TiCrN2 [P4/mmm], -2% [001] uniaxial strain by DFT-PBE -> net magnetization 0.61 Bohr magnetons per atom
ScSb2CoO6 [C2/c] by DFT (r2SCAN) -> net magnetization 0.00 Bohr magnetons per atom
ZnMn2S3 [C2/m], atomic ordering with Immm symmetry by optB88-vdW (remark: not the ground state) -> net magnetization 1.41 Bohr magnetons per atom
vanadium(IV) telluride, 2D sheet, keeping the CrTe2 lattice by DFT-PBEsol -> net magnetization 0.00 Bohr magnetons per atom
PdFe3 [Pm-3m] by DFT-PBE (remark: not the ground state; doubtful: the cells may be in different spin or electronic states, so their differences needn't come from the stated change) -> net magnetization 1.69 Bohr magnetons per atom
Fe2KAs2 [I4/mmm], -3% [110] uniaxial strain by DFT-PBE -> net magnetization 0.35 Bohr magnetons per atom
HfFeAl [Amm2] by DFT-PBE -> net magnetization 0.41 Bohr magnetons per atom
FeCo2Ni [P4/mmm] by DFT-PBE -> net magnetization 1.60 Bohr magnetons per atom